First-principles data

crystal; space group; system; theory; remark; result
3C-SiC; F-43m; fluorine-on-carbon substitution (FC), charge +3; r²SCAN; rough, as a distortion around the defect is nearly unstable; "stretching force constant between F and Si (the nearest Si) -0.6 eV/Å²; stretching force constant between F and Si (the 2nd to 4th nearest Si) -2.6 eV/Å²"
non-crystalline SiO2 bearing 4.1 fluorine atoms per nm²; -; etch step (*O)2SiF2 + HF(g) + H2O(g) → (*O)SiF3 + *OH + H2O(g) (HF breaking the Si-O back bond, with H2O as the proton's relay), at the Si that starts bonded to F at 1.56, F at 1.58, O at 1.60 and O at 1.61 Å, whose 1.61 Å bond breaks, 1.45 nm² cell; transition-state theory on HSE06-D3(BJ)//r²SCAN+rVV10 with a CCSD(T) cluster correction; "r2SCAN+rVV10 missed its lab check on barriers; one patch of a glass that a learned potential made; one site of one small amorphous model; the products lie above the transition state; the surface is metastable, as it has a lower form"; "log10 of the rate constant of crossing the barrier in s⁻¹ (from the adsorbed state, 25 °C) 3.5; log10 of the rate constant of crossing the barrier in s⁻¹ (from the adsorbed state, 250 °C) 6.5; log10 of the rate constant of crossing the barrier in s⁻¹ (from the adsorbed state, 600 °C) 8.0"
the reaction HCHO* → CH2* + O* on Al/Ni-terminated NiAl(110); -; -; rev-vdW-DF2; this method missed its lab check; "activation barrier from the adsorbed reactant 0.68 eV; energy of the transition state relative to the gas-phase reactant -0.53 eV"
hexagonal GaN (gallium nitride); P6_3mc; Mg_Ga at the perfect basal screw dislocation, Burgers vector 1/3⟨11-20⟩, line along ⟨11-20⟩, core structure: shuffle set, in the middle of a six-membered ring, one defect per 12.7 Å of line; dielectric-dependent r²SCAN hybrid on r²SCAN geometries; the same calculation in r2SCAN missed its lab check in Si; binding energy to the dislocation (positive if they attract, charge -1) 0.74 eV
OH-terminated amorphous HfO2 (6.7 OH nm⁻²); -; "reaction O-H* + HfCp(NMe2)3 → O-Hf(C5H5)(NMe2)2* + HNMe2 (HfCp(NMe2)3 = (cyclopentadienyl)tris(dimethylamido)hafnium) at a full inhibitor layer of 3-hexyne (bound by hexyne + H* → C6H11*; 2.5 per nm²), 1.19 nm² cell, gas at 10 Pa"; transition-state theory on rev-vdW-DF2//r²SCAN+rVV10; "not checked against measurements; a surface atom is drawn up, over an unknown barrier; an unconfirmed saddle; one patch of a glass that a learned potential made; with estimated vibrations"; "log10 of the net rate per site in s⁻¹, ignoring competing reactions (150 °C) -25.8; log10 of the net rate per site in s⁻¹, ignoring competing reactions (250 °C) -22.2; log10 of the net rate per site in s⁻¹, ignoring competing reactions (350 °C) -19.8"
(111)-oriented silicon in which every top surface atom carries one H atom; -; etch step (*Si)GeHCl2 → *SiH + GeCl2(g) (GeCl2 leaving), 1.15 nm² cell; HSE06-D3(BJ)//r²SCAN+rVV10; r2SCAN+rVV10 missed its lab check on desorption; "reaction energy (to the separated products) 1.17 eV; desorption energy of the gaseous product 0.58 eV"
InGaZnO4 (amorphous, low density, 5.24 g/cm³); -; "O atom (neighbours Ga at 2.00 Å (which has 5 O), Zn at 2.03 Å (5 O), Zn at 2.08 Å (4 O), In at 2.10 Å (4 O); 2.91 Å from the defect) at an O vacancy (charge +2; the missing O was bonded to 1 In, 1 Ga and 1 Zn; nearest metals In at 2.6 Å, Zn at 2.9 Å and Zn at 3.4 Å), 1 eV broadening, energy scale calibrated to ZnO's measured peak"; LAK with a full core hole on r²SCAN geometries; "not checked against measurements; a learned potential made the glass; includes a lasting rearrangement of the glass"; "peak cross-section of the O K-edge absorption (1st of 2 peaks) 0.35 Mb; peak cross-section of the O K-edge absorption (2nd of 2 peaks) 0.97 Mb"
the gas-phase dissociative ionization e⁻ + SnMe(NH2)3 → Sn(NH2)3⁺ + CH3 + 2 e⁻; -; -; ωB97M-V//ωB97X-D3(BJ); "not checked against measurements; a structure keeps a stray imaginary mode"; thermochemical threshold energy at 0 K 9.37 eV